formula; system; functional; highest harmonic wavenumber [cm-1]
[SrF(OH)(H₂O)₆] dissolved in water; distorted dodecahedral, singlet; B3LYP-D4/C-PCM with no outer waters; 3846
[In(NO₃)₃(H₂O)₃] dissolved in water; "octahedral, singlet, ligand bound by 3 O; ligand, in any protonation state: nitrate"; B3LYP-D4/C-PCM with no outer waters; 3790
[Mo(NH₃)(H₂O)₅]3+ (solvent: water); octahedral, quartet; B3LYP-D4/C-PCM with no outer waters; 3792
[Zr(H₃SiO₄)(OH)₃(H₂O)₂] dissolved in water; "distorted octahedral, singlet, ligand bound by 1 O, protonated at O ×3; ligand, in any protonation state: silicate"; B3LYP-D4/C-PCM with no outer waters; 3854